DFT results

According to HSE12, Au₂CdGeS₂Se₂ [C2] has a computed direct band gap of 2.307 eV. According to evGW@r2SCAN, Al₂GaInN₄ [C2/m] has a computed direct band gap of 3.715 eV. According to r2SCAN meta-GGA, AlInPSb [P3m1] has a computed direct band gap of 0.449 eV. According to DFT-LDA, LiTaSe2 [P-6m2] has a computed direct band gap of 1.574 eV. According to RS-DDH, AgCs₂I [P4/mmm] has a computed direct band gap of 2.387 eV. At the M08-HX level, AlNbO4 [I-4m2] (+2% biaxial strain in the (001) plane) shows a computed direct band gap of 6.488 eV. At the r2SCAN meta-GGA level, TiSn₂S₅Se [Cm] shows a computed direct band gap of 0.785 eV. At the DD-r2SCANH+SOC level, AlGeTe₃ [P3̄1m] (on the lattice of AlSiTe3) shows a computed direct band gap of 1.481 eV.